Computed values

According to r²SCAN ΔSCF on r²SCAN+rVV10 geometries, a surface Ta atom (bonded to 5 N, and to As of the adsorbate; 0.6 Å below the adsorbate-free surface's top heavy atom) beside intact adsorbed AsH3 on clean, distorted cubic TaN(100) surface (adsorption density 0.65 nm⁻²) (remark: its lab check passed, but had no case like this; the thin slab distorts; the surface is metastable, as it has a lower form; the slab is probably too thin, so it may be 0.4 eV off; at best metastable, as a reacted form is lower) has a tantalum 4f7/2 core-electron binding energy shift (ΔCEBE) from the same level in the substrate of -0.22 eV, an initial-state part of BE(Ta 4f7/2) − BE(substrate Ta 4f7/2) of -0.31 eV and a final-state relaxation term in BE(Ta 4f7/2) − BE(substrate Ta 4f7/2) of 0.09 eV.